{"compound": "Y2ZrMoO8 (yttrium zirconium molybdenum oxide)", "space_group": "P4/nbm", "method": "HSE06 hybrid DFT", "formation enthalpy [eV per atom]": -3.14}
{"compound": "HAsO2", "space_group": "P2_1", "method": "r²SCAN+D4", "formation enthalpy [eV per atom]": -1.18}
{"compound": "CsCd4SnSb2 (cesium cadmium tin antimonide)", "space_group": "P4/mmm", "method": "GGA-PBEsol", "formation enthalpy [eV per atom]": -0.15}
{"compound": "KNa2PO4", "space_group": "I-42m", "method": "r²SCAN+rVV10", "formation enthalpy [eV per atom]": -2.42}
{"compound": "Au3GaSb2 (gold gallium antimonide)", "space_group": "P-62m", "method": "r²SCAN+rVV10", "formation enthalpy [eV per atom]": -0.03}
{"compound": "CsTlTe3 (cesium thallium telluride)", "space_group": "Pmmn", "method": "r²SCAN+rVV10", "formation enthalpy [eV per atom]": -0.56}
{"compound": "RbHTe", "space_group": "P4/nmm", "method": "r²SCAN+rVV10", "formation enthalpy [eV per atom]": -0.61}
{"compound": "Mg2ScS3 (magnesium scandium sulfide)", "space_group": "C2/m", "method": "r2SCAN meta-GGA", "formation enthalpy [eV per atom]": -1.73}
{"compound": "Bi2NbSbO8", "space_group": "C2", "method": "r²SCAN+rVV10", "formation enthalpy [eV per atom]": -1.92}
{"compound": "RbLa2CuTe4 (rubidium lanthanum copper telluride)", "space_group": "Cmcm", "method": "r2SCAN meta-GGA", "formation enthalpy [eV per atom]": -1.49}
{"compound": "NaHf2S4", "space_group": "P2/m", "method": "r²SCAN+rVV10", "formation enthalpy [eV per atom]": -1.78}
{"compound": "RbBaInAs2 (rubidium barium indium arsenide)", "space_group": "Ima2", "method": "HSE06 hybrid DFT", "formation enthalpy [eV per atom]": -0.78}
{"compound": "PbTeI6", "space_group": "R3", "method": "rev-vdW-DF2", "formation enthalpy [eV per atom]": -0.30}
{"compound": "NaZn4SnAs2 (sodium zinc tin arsenide)", "space_group": "P-6m2", "method": "r2SCAN meta-GGA", "formation enthalpy [eV per atom]": -0.24}
{"compound": "GaAl2AsS3", "space_group": "Pmm2", "method": "r²SCAN+rVV10", "formation enthalpy [eV per atom]": -0.94}
{"compound": "Sm2ScV3O12 (samarium scandium vanadium oxide)", "space_group": "I4_1/amd", "method": "r2SCAN meta-GGA", "formation enthalpy [eV per atom]": -3.21}
{"compound": "Ti2SbN", "space_group": "P6_3/mmc", "method": "r2SCAN meta-GGA", "formation enthalpy [eV per atom]": -1.15}
{"compound": "LiBe2F5 (lithium beryllium fluoride)", "space_group": "C222_1", "method": "r²SCAN+rVV10", "formation enthalpy [eV per atom]": -3.42}
{"compound": "In2Sn2Te3", "space_group": "R-3m", "method": "r²SCAN+rVV10", "formation enthalpy [eV per atom]": -0.28}
{"compound": "CaSiB", "space_group": "Immm", "method": "r2SCAN meta-GGA", "formation enthalpy [eV per atom]": -0.41}
{"compound": "NaLi2VO4", "space_group": "I-42m", "method": "r2SCAN meta-GGA", "formation enthalpy [eV per atom]": -2.48}
{"compound": "CsKSn2O3 (cesium potassium tin oxide)", "space_group": "Cm", "method": "r2SCAN meta-GGA", "formation enthalpy [eV per atom]": -1.54}
{"compound": "M-Nb2O5", "space_group": "I4/mmm", "method": "r2SCAN meta-GGA", "formation enthalpy [eV per atom]": -2.87, "expt.": "Nb2O5 (α, P2/m): formation enthalpy -1902 kJ/mol (298 K)"}
{"compound": "AuCdSb (gold cadmium antimonide)", "space_group": "F-43m", "method": "r2SCAN meta-GGA", "formation enthalpy [eV per atom]": -0.13}